Simulation summary

1. Al3LiNi3Sc3Zn2 (No. 44): r2SCAN+rVV10 calculated electronic band gap 0.0 eV
2. Y2Ga2Se (R-3m), (11-20) surface, 4.1 Å film: rSCAN calculated electronic band gap 0.0 eV
3. Cs2H6Si (No. 225), (110) facet, 11.8 Å film: DFT-LDA calculated electronic band gap 2.0 eV
4. Ta7V6 (No. 166), (10-11) facet, 8.6 Å film: HSE06 hybrid DFT calculated electronic band gap 0.0 eV
5. AgGa2LiS4 (No. 82): DD-r2SCANH calculated electronic band gap 3.8 eV
6. Pt2SiY (No. 62), (100) facet, 10.9 Å film: DFT (PBEsol) calculated electronic band gap 0.0 eV
7. Ge2MnRhSr (No. 119), (100) facet, 6.2 Å film: HSE06 hybrid DFT calculated electronic band gap 0.0 eV
8. Heusler Cu2InZr, (110) facet, 9.0 Å film: HSE06 hybrid DFT calculated electronic band gap 0.0 eV
9. Pd3Sc2Sn2 (No. 160), (11-20) facet, 9.1 Å film: DFT (PBEsol) calculated electronic band gap 0.0 eV
10. CV3 (No. 62), (010) facet, 13.1 Å film: DFT (PBEsol) calculated electronic band gap 0.0 eV
11. Bi4CaY3 (No. 13), (110) facet, 11.2 Å film: r2SCAN meta-GGA calculated electronic band gap 0.0 eV
12. Ti4GeSi (P4/mcc), (101) surface, 9.6 Å film: optB86b-vdW calculated electronic band gap 0.0 eV
13. W2SnS4Se2, sheet: HSEsol calculated electronic band gap 0.9 eV
14. Br2Li5N (No. 71), (010) facet, 14.9 Å film: optB88-vdW calculated electronic band gap 1.3 eV
15. Sc6Ru5Co (Immm), (001) surface, 6.7 Å film: HSE06 hybrid DFT calculated electronic band gap 0.0 eV
16. Hf5Co4Zn (P4/mmm), (110) surface, 6.7 Å film: HSE06 hybrid DFT calculated electronic band gap 0.0 eV
17. NbO8ScTaY (No. 3): PBE0 (remark: doubtful: the k-points may have missed a band edge, or a crossing of bands) calculated electronic band gap 6.0 eV
18. Ag2ClF2 (No. 70), (001) facet, 9.5 Å film: r2SCAN meta-GGA calculated electronic band gap 0.0 eV
19. Ga2NSc6 (No. 225), (111) facet, 5.0 Å film: DFT (PBEsol) calculated electronic band gap 0.0 eV
20. AlNi5 (No. 189), (10-10) facet, 3.7 Å film: r2SCAN meta-GGA calculated electronic band gap 0.0 eV
21. Al5AsSb4 (No. 44), (100) facet, 6.4 Å film: HSE06 hybrid DFT calculated electronic band gap 0.6 eV
22. KO4Rb2Tc (No. 82), (100) facet, 15.8 Å film: DFT (PBEsol) calculated electronic band gap 0.2 eV
23. Ru2AgCu3 (Amm2), (010) surface, 5.0 Å film: HISS calculated electronic band gap 0.0 eV
24. ClHg8I3N4 (No. 164): HSE06 hybrid DFT calculated electronic band gap 1.7 eV
25. Al3Pt2Sr2 (No. 12), (001) facet, 19.4 Å film: HSE06 hybrid DFT calculated electronic band gap 0.0 eV
26. Au2Mg2Y (No. 139), (100) facet, 8.1 Å film: HSE06 hybrid DFT calculated electronic band gap 0.0 eV
27. Ba5CaO6 (C2/m): HSE06 hybrid DFT calculated electronic band gap 3.4 eV
28. Al5CoCu4 (No. 12), (010) facet, 6.0 Å film: HISS calculated electronic band gap 0.0 eV
29. Au2GaMg (No. 194): DFT (PBEsol) calculated electronic band gap 0.0 eV
30. CaYCu2Ge2 (P-3m1), (11-20) surface, 8.4 Å film: DFT (PBEsol) calculated electronic band gap 0.0 eV
31. GePdTi (No. 186): WC calculated electronic band gap 0.0 eV
32. Nb6Ta2Ti (No. 12): HSE06 hybrid DFT calculated electronic band gap 0.0 eV